DFT results

Calculations on V_Al near the interface of coherently strained Al0.25Ga0.75N on GaN(0001) (3.5-Å depth in Al0.25Ga0.75N relative to interface 2, where Al0.25Ga0.75N meets the (000-1) N-face of GaN, 4 bonds to N) with HISS (remark: one site in one model; the defect moves or rebonds away from this site; a broken-symmetry spin state; the same calculation in HSE06 missed its lab check) yield an effective correlation energy U (negative for negative-U behavior), charge state +2 of -1.16 eV and an effective correlation energy U (negative for negative-U behavior), charge state +1 of 1.07 eV.
With LAK on r2SCAN geometries, we obtain for a Zn atom (bonded to 4 O; 3.93 Å from the defect) at interstitial H (charge +1; as a hydroxyl; nearest metals In at 2.5 Å, In at 2.5 Å, In at 2.8 Å, In at 3.0 Å and In at 3.3 Å) in amorphous phase of In-Ga-Zn-O with 4:1:1 cation stoichiometry (remark: such values missed their lab check; a learned potential made the glass) a C_Q(⁶⁷Zn) of 24.8 MHz.
With HSE06 on r2SCAN geometries, we obtain for an O atom (bonded to 3 In; 3.65 Å from the defect) at an O vacancy with one H 2.6 Å away (charge -1; as H on metal; the missing O was bonded to 3 In; the metals nearest to the vacant site are In at 1.9 Å, In at 2.2 Å, In at 2.3 Å, In at 2.9 Å and Zn at 3.2 Å) in amorphous phase of In-Ga-Zn-O with 10:1:1 cation stoichiometry (remark: such values missed their lab check; a learned potential made the glass; it may ionize in a larger cell; metals trap two of the electrons, and in HSE06 such forms are almost never as stable as charge +1) a ¹⁷O C_Q of 3.78 MHz.
Calculations on CH3CH2I* → C2H5* + I* on acac-precovered Rh(111) (1.9 acac/nm²) (1.57 nm² cell, acac: acetylacetonate) with harmonic transition-state theory on optB88-vdW//rev-vdW-DF2 (remark: the same calculation in rev-vdW-DF2 missed its lab check on clean surfaces' barriers; any barrier to entering the layer is left out) yield a log10 of the reactive sticking probability at 300 °C, assuming no blocking by the layer of 0.0.
With r2SCAN ΔSCF on r2SCAN+rVV10 geometries, we obtain for a surface Zr atom (bonded to 5 O, and to F of the adsorbate; 1.0 Å below the adsorbate-free surface's top heavy atom) beside the adsorbed product of the step WF5* → WF4* + F* (earlier: WF6 dissociates at its bond to F) on clean monoclinic ZrO2(-111) slab (adsorbate coverage of 0.75 per nm²) (remark: its lab check passed, but had no case like this; its calibration, in a metal, may not carry over; the product may have lower forms; less sure for a transition metal in a compound) a Zr 3d5/2 binding energy (referenced to the vacuum level of the adsorbate-free surface, calibrated to one measured line) of 187.19 eV.
With r²SCAN, we obtain for an O atom (bonded to 4 Zn at 1.93 to 2.11 Å) in amorphous phase of In-Ga-Zn-O with 1:3:6 cation stoichiometry (defect-free, melt-quenched sample 7) (remark: such values missed their lab check; a learned potential made the glass) a ¹⁷O C_Q of 1.49 MHz and an EFG asymmetry parameter η of 0.35.
Calculations on the surface step SiH2I2* → SiH2I* + I* on the Ni termination of δ-Ni2Si(100) (cell axes b < a < c) covered beforehand with 2.9 PF3 per nm² (1.05 nm² surface supercell) with rev-vdW-DF2 (remark: this method missed its lab check on clean surfaces' barriers; the layer rearranges into a higher form than its reference, and a lower one may exist; a pose with a barely broken bond is lower; an adsorbate has partly split; an adsorbed state may be short-lived; it may split as it lands) yield an intrinsic activation energy of the surface step, from the adsorbed reactant of 0.32 eV.
With rev-vdW-DF2, we obtain for H2O adsorbed on Ru(10-15) precovered with 0.6 cymene per nm² (1.69 nm² cell, cymene: p-cymene) (remark: the search may have missed a lower arrangement of the layer) a closest O(ads)–Ru(surf) contact of 2.27 Å and an internal O-H bond length of the adsorbate of 0.99 Å.
With r2SCAN ΔSCF on r2SCAN+rVV10 geometries, we obtain for a C atom (bonded to H and 2 C) of intact adsorbed hexafluoroacetylacetone (enol) on hydroxylated monoclinic HfO2(001), with 7.6 bridging OH per nm² (coverage 0.95 per nm²) (remark: not checked against measurements; at best metastable, as a reacted form is lower) a shift in carbon 1s binding energy from that of carbon bonded to hydrogen and 2 carbon atoms in hexafluoroacetylacetone vapour of -2.28 eV, an initial-state part of the C 1s shift (relative to C bonded to H and 2 C in gaseous Hhfac) of -0.84 eV and a final-state (screening) part of the C 1s shift (relative to C bonded to H and 2 C in gaseous Hhfac) of -1.44 eV.
With r2SCAN+rVV10, we obtain for a freestanding (100) film of cubic-phase CeO2 (fluorite, space group Fm-3m) with a thickness of 6 cation layers (each surface carrying 1 added HF per 29 Å²) (remark: the same calculation in HSE06 missed its lab check; sensitive to the arrangement of H; the k-mesh can miss a band edge) an ionisation potential from the bulk valence band maximum averaged over the two faces of 7.63 eV.
With rev-vdW-DF2 on r2SCAN+rVV10 geometries, we obtain for the reaction Ge-Ge + H2S → Ge-SH + H-Ge of one molecule with one Ge-Ge bond in non-crystalline GeSe (at one 2.6 Å bond selected for low transition-state energy, attacked Ge coordinated by 2 Se and 1 Ge, leaving Ge by 2 Se and 2 Ge, its other bonds at 103°, 110° and 127° to the breaking bond) (remark: the same calculation in r2SCAN+rVV10 missed its lab check on reaction energies; a learned potential made the glass; other bonds change too; includes a lasting rearrangement of the glass) an overall reaction energy from the free gas molecule and guest-free glass to the product (negative if downhill) of 0.46 eV.
Calculations on a CN adlayer on the Al/Cu-terminated (101) surface of θ-CuAl2 (1.41 nm² surface supercell) with rev-vdW-DF2 (remark: not checked against measurements) yield a ΔE_f per adsorbate at θ = 0.7 nm⁻² (ref. CH4(g), NH3(g), H2(g)) of 2.38 eV.